Computed values

DFT-r2SCAN run on hydroxylated monoclinic HfO2(-111) with 2.3 terminal OH and 2.3 bridging OH per nm², after 3.1 exchanges per nm² of OH for Cl, one impact of a neutral 25 eV Ar atom, incidence along the normal, b = 1.87 Å to O at the top and b = 0.10 Å to Hf at depth 1.0 Å below the top, aimed 0.1 Å from the highest Hf atom, slab at 0 K, when the force on the projectile is greatest (remark: not checked against measurements; one trajectory, not a mean) finished: potential energy (relative to the slab at rest and the projectile far away) = 19.95 eV
LAK on r²SCAN geometries run on non-crystalline In2O3, O atom (bonded to 4 In at 2.10 to 2.33 Å) (the higher in coupling of 2 such), pristine, quenched model 5 (remark: such values missed their lab check; a learned potential made the glass) finished: quadrupole coupling C_Q of ¹⁷O = 1.76 MHz
HSE06 (partly with r²SCAN force constants) + T-matrix and Boltzmann transport run on ZnInGaO4 (space group R3m), Ba on In's site, ordered model, charge -1, no free-carrier scattering, 1e20 defects/cm³, 300 K, relaxation-time approximation (remark: the same calculation in r2SCAN missed its lab check on dopants that give free carriers; the defect's scattering is probably a little low; the real, disordered material conducts heat much less well) finished: phonon frequency (below which 50% of the heat is carried) = 1.8 THz, phonon mean free path (below which 50% of the heat is carried) = 120 nm
PBEsol ΔSCF on r²SCAN+rVV10 geometries run on adsorbate-free Cu(111), surface Cu atom (bonded to 9 Cu, and to O of the adsorbate; 0.1 Å above the adsorbate-free surface's top heavy atom; one of 2 alike) beside the adsorbed product of the step Cu(acac)2 → Cu(acac)* + acac*, surface coverage 1.14 nm⁻² (remark: its lab check passed, but had no case like this; the product may have lower forms) finished: core-level Cu 2p3/2 binding energy (from the Fermi level, calibrated to one measured line) = 932.40 eV, core-level Cu 2p3/2 binding-energy shift (relative to the substrate's own line) = -0.41 eV
PBEsol on rescaled r²SCAN geometries run on orthorhombic ZrSi2 (space group No. 63), freestanding nanowire (growth direction [100], diameter 0.83 nm), modeled as a periodic Zr4Si8 cell of 12 atoms (remark: partly reconstructed from the ideal cut) finished: density of states at the Fermi level = 0.339 states/(eV atom)
ωB97M-V//ωB97X-D3(BJ) run on gaseous Fe(SiH3)(CO)2, name: dicarbonyl(silyl)iron (remark: not checked against measurements; a ground state's spin is unsure; spin-contaminated) finished: adiabatic electron affinity (the anion is rearranged) = 1.89 eV
DFT-r2SCAN run on non-crystalline Ga-Zn oxide of metal composition Ga:Zn = 1:1, O atom (bonded to 2 Ga and 1 Zn; to 2 Ga and 2 Zn without the defect; 3.12 Å from the defect) at an O vacancy (charge +2; the missing O was bonded to 1 Ga and 3 Zn; nearest metals Ga at 2.2 Å, Zn at 2.7 Å, Zn at 2.8 Å, Zn at 2.8 Å and Zn at 3.1 Å) (remark: such values missed their lab check; a learned potential made the glass; includes a lasting rearrangement of the glass) finished: quadrupole coupling C_Q of ¹⁷O = 6.09 MHz, field-gradient asymmetry η = 0.54
RPBE ΔSCF on r²SCAN+rVV10 geometries run on clean (110)-oriented RuAl surface, F atom (bonded to Al of the surface; one of 2 alike) of reacted ClF3 (split into Cl (on Al and Ru), F (on Al and Ru) and 2 × F (on Al)), surface coverage 1.00 nm⁻² (remark: not checked against measurements; other products may be lower) finished: core-level F 1s binding-energy shift (relative to F bonded to Cl in gaseous ClF3, a mean over 3 such atoms, after adding the adsorbate-free surface's work function) = -4.35 eV
DFT-r2SCAN run on zircon-type ZrSiO4, Va_{Si} center, total spin moment of 0 μB in the -2 charge state and 1 μB in the -3 charge state, with a metastable structure in the -2 charge state (remark: one charge is never the lowest (negative U); this method missed its lab check) finished: transition level above valence band (-2/-3) = 1.02 eV, transition level below conduction band (-2/-3) = 4.22 eV
DFT-r2SCAN run on germanium-doped AlP (F-43m) with a dopant concentration of 7.6×10²⁰ atoms/cm³ (3.12% of the phosphorus replaced), neutral dopant in a -43m configuration, repeated periodically, cell clamped at the dopant-free r2SCAN lattice, SO coupling ignored (remark: not checked against measurements; another form is close in energy, and other methods may prefer it; its carriers are neither clearly free nor bound) finished: shift of the conduction band edge on doping (aligned at the host's cores) = 0.033 eV, spectral weight kept by the conduction band edge = 99 %, share of the conduction band edge on Ge = 1.2 %, spin splitting of the conduction band edge (minority minus majority) = 0.008 eV
rev-vdW-DF2 run on H in place of one Ir atom 0.6 Å below the Si-terminated IrSi(011) surface, axes b < a < c, H sits at the side of the vacancy, whose formation is included (remark: this method missed its lab check on pure metals; metastable, as the impurity lies lower away from the site) finished: substitution energy (H taken from gaseous ½ H2, Ir returned to solid Ir) = 1.57 eV, segregation energy (from the like site 3.5 Å deep, negative if this site is favored) = 0.05 eV
LAK on r²SCAN geometries run on non-crystalline Ga-Zn oxide of metal composition Ga:Zn = 1:5, Zn atom (with a share of the trapped electrons; neighbours O at 1.89 and 1.93 Å; nearest metal Ga at 2.45 Å; 1.57 Å from the defect) at an O vacancy (charge 0; the missing O was bonded to 1 Ga and 2 Zn; nearest metals Zn at 1.6 Å, Zn at 1.6 Å, Ga at 1.6 Å, Zn at 3.2 Å and Zn at 3.4 Å) (remark: such values missed their lab check; a learned potential made the glass) finished: quadrupole coupling C_Q of ⁶⁷Zn = 36.0 MHz, field-gradient asymmetry η = 0.29
DFT-PBEsol run on zincblende GaSb (space group No. 216), Mn_{Ga} center, charge state -1, 5 unpaired electrons (remark: the host's gap nearly or wholly closes in this functional) finished: stretching force constant between Mn and Sb (the 4 nearest Sb) = 5.3 eV/Å²
HISS run on P-on-In defect near the interface of Al2O3 on an In-terminated InP(001) substrate, site 0.4 Å inside InP from interface 1, where the upper (001) face of InP, terminated by cations, meets Al2O3, with 3 O and 2 P nearest neighbours (remark: one site in one model; a charge may be bound only by the small cell; the same calculation in HSE06 missed its lab check) finished: effective correlation energy U (charge 0) = 1.51 eV, effective correlation energy U (charge -1) = -0.38 eV
LAK ΔSCF on r²SCAN geometries run on Pt(111)/m-HfO2(010)/Pt(111) MIM stack, added N atom (bonded to 3 Pt at 2.03 to 2.11 Å and 2 Hf at 2.36 to 2.74 Å; 1.2 Å outside the electrode's outer plane) at interstitial N (1.2 Å outside the electrode's outer plane) in a stack (remark: atoms' shifts narrowly missed their lab check; one small model of the interface; the oxide's binding energies are probably too high) finished: core-level N 1s binding energy (from the Fermi level, calibrated to one measured line) = 397.18 eV
RPBE//rev-vdW-DF2 run on OOH coadsorbed with EtCp on Ru(0001) (EtCp preadsorbed at 1.9 nm⁻²), surface cell area 1.59 nm² (remark: the same calculation in rev-vdW-DF2 missed its lab check on clean surfaces; an adsorbed state may be short-lived; a bond is so stretched that an adsorbate may be little more than its pieces; includes a transfer of charge that depends on the cell, and is probably overstated; the clean surface's cell may differ in width) finished: change in adsorption energy from the clean surface (positive if weaker) = 0.33 eV